## In3AlGa2S6, two-dimensional (2D) nanosheet
DFT (PBE) results
remark: doubtful: it includes the strain energy of another functional's geometry
E_mix (reference: InGaS2 and InAlS2 sheets of the same type): -4.355 meV per atom